Computed values

| compound | system | functional | remark | qB(reacting O, TS) from Bader charge analysis [e] | qB(reacting H, TS) from Bader charge analysis [e] | qB(reacting Hf, TS) from Bader charge analysis [e] | qB(reacting Cl, TS) from Bader charge analysis [e] |
|---|---|---|---|---|---|---|---|
| a-HfO2 (6.7 OH/nm²) | reaction O-H* + HfCl4 → O-HfCl3* + HCl at a full inhibitor layer of phenylphosphonic acid (bound by PhPO3H2 + OH* → PC6H5O3* + H* + H2O; 3.3 per nm²), 1.19 nm² cell | r²SCAN+rVV10 | an unconfirmed saddle; one patch of a glass that a learned potential made | -1.34 | 0.44 | 2.59 | -0.51 |